DFT (PBE) run on alpha-Zn3P2 in P4_2/nmc, tetragonal, -0.8% biaxial strain parallel to (001) finished: strain normal to the (001) plane = 0.672 %
DFT (r2SCAN) run on tetragonal TaWCo6 in P4/mmm, tetragonal, +1.6% biaxial strain parallel to (001) finished: strain normal to the (001) plane = -1.487 %
DFT (PBEsol) run on tetragonal Mg2SnSiN4 in I-4, tetragonal, +4.5% biaxial strain parallel to (001) finished: strain normal to the (001) plane = -6.922 %
DFT (r2SCAN) run on tetragonal ordered In0.75Ga0.25Te in I422, tetragonal, +1% biaxial strain parallel to (001) finished: strain normal to the (001) plane = -0.427 %
DFT (PBEsol) run on tetragonal ordered Zr0.4Ti0.6N in I4/mmm, tetragonal, +0.75% biaxial strain parallel to (001) finished: strain normal to the (001) plane = -0.335 %
DFT (r2SCAN) run on tetragonal ZrNbO4 in P-4m2, tetragonal, -0.75% biaxial strain parallel to (001) finished: strain normal to the (001) plane = 0.401 %
DFT (PBE) run on tetragonal Mn2PdZn in P4/mmm, tetragonal, -1.2% biaxial strain parallel to (001) (remark: not the ground state) finished: strain normal to the (001) plane = 2.026 %
DFT-LDA run on Fe2CoNi in P4/mmm, +1% biaxial strain in the (001) plane finished: strain normal to the (001) plane = -1.023 %
DFT (PBE) run on WO3 in P-421m, -1.5% biaxial strain in the (001) plane finished: strain normal to the (001) plane = 2.140 %
DFT (PBEsol) run on tetragonal Na2Mn2AsSb in P4mm, tetragonal, -0.75% biaxial strain parallel to (001) finished: strain normal to the (001) plane = 0.561 %
DFT (PBEsol) run on tetragonal Sr2HfSnO6 in I4/m, tetragonal, -3% biaxial strain parallel to (001) finished: strain normal to the (001) plane = 1.992 %
DFT (PBE) run on PtPdAu6 in P4/mmm, +2.4% biaxial strain in the (001) plane finished: strain normal to the (001) plane = -4.149 %
DFT (PBE) run on tetragonal LaYAl2O6 in I-42m, tetragonal, -3% biaxial strain parallel to (001) finished: strain normal to the (001) plane = 2.430 %
DFT (PBE) run on tetragonal HfZrSi2O8 in I-4m2, tetragonal, +0.8% biaxial strain parallel to (001) finished: strain normal to the (001) plane = -0.489 %
DFT (PBE) run on tetragonal Fe8Co7Ni in P4/mmm, tetragonal, +1% biaxial strain parallel to (001) finished: strain normal to the (001) plane = -1.199 %
DFT (PBEsol) run on tetragonal HfNbC2 in P4/mmm, tetragonal, +3% biaxial strain parallel to (001) finished: strain normal to the (001) plane = -1.038 %
PBE+D3(BJ) run on Ge2CO2 in I-4m2, -0.8% biaxial strain in the (001) plane finished: strain normal to the (001) plane = 1.211 %
DFT-LDA run on tetragonal Ba2SrTi3O9 in P4mm, tetragonal, +1.6% biaxial strain parallel to (001) finished: strain normal to the (001) plane = -1.262 %
DFT (PBE) run on tetragonal Mg5Cd2O7 in I4/mmm, tetragonal, -3% biaxial strain parallel to (001) finished: strain normal to the (001) plane = 2.975 %
DFT (PBE) run on tetragonal EuPdPtAs2 in P4/nmm, tetragonal, +3% biaxial strain parallel to (001) finished: strain normal to the (001) plane = -3.516 %
DFT (PBE) run on TaWMo2Si8 in I-4m2, +1% biaxial strain in the (001) plane finished: strain normal to the (001) plane = -0.378 %
DFT (PBEsol) run on Cd2SSe in P-4m2, +1.5% biaxial strain in the (001) plane finished: strain normal to the (001) plane = -2.239 %
r2SCAN+D3(BJ) run on MgSn5O6 in P4mm, -0.8% biaxial strain in the (001) plane finished: strain normal to the (001) plane = 0.729 %
DFT (PBEsol) run on tetragonal Rb2Ca2AsSb in P4mm, tetragonal, +1.5% biaxial strain parallel to (001) finished: strain normal to the (001) plane = -1.311 %